First-principles data

Q: What does rev-vdW-DF2 give for the decomposition step of surface-bound cyclic CH(CH2CH3)CH2CH2CH2CH2 to cyclic C(CH2CH3)CH2CH2CH2CH2 plus adsorbed H on Ru(10-11)?
A: The carbon-hydrogen distance in the activated complex (bond being broken) is 1.47 Å, the absolute value of the transition-state imaginary frequency, frozen slab is 745 1/cm, the total net Bader charge of the adsorbed species in the TS geometry is -0.05 e and the zero-point energy correction to the forward activation energy is -0.21 eV.